Compound  Space group  Case  Theory  (0001) out-of-plane strain [%]
rhombohedral Ba2La4SO7  R3m, #160  +4.5% biaxial strain in the (0001) plane  HSE06 hybrid DFT  -3.022
rhombohedral Mg2Cd3S3Se2  R3m, #160  +3% biaxial strain in the (0001) plane  HSE06 hybrid DFT  -2.334
trigonal GaAl3As3Sb  P3m1, #156  -1.2% biaxial strain in the (0001) plane  HSE06 hybrid DFT  0.519
trigonal SnSi3  P3m1, #156  -0.75% biaxial strain in the (0001) plane  r2SCAN meta-GGA  0.240
ZnRhF6  R-3  +2.4% biaxial strain in the (0001) plane  r2SCAN meta-GGA  -1.717
ilmenite-type CaSnO3  -  -2% biaxial strain in the (0001) plane  r2SCAN meta-GGA  1.826
rhombohedral AuAlS2  R-3m, #166  +2% biaxial strain in the (0001) plane  r2SCAN meta-GGA  -0.587
CaAgSeCl  R-3m  -1.5% biaxial strain in the (0001) plane  HSE06+D3  2.089
hexagonal La2PtPdP2  P-6m2, #187  +2% biaxial strain in the (0001) plane  r2SCAN meta-GGA  -1.785
3R-MoTe2  R3m  +3% biaxial strain in the (0001) plane  r²SCAN+rVV10  -2.221
rhombohedral Bi3InS6  R3m, #160  +1.5% biaxial strain in the (0001) plane  r²SCAN+D3(BJ)  -1.551
trigonal BaTa2O6  P-31m, #162  -0.8% biaxial strain in the (0001) plane  r2SCAN meta-GGA  0.889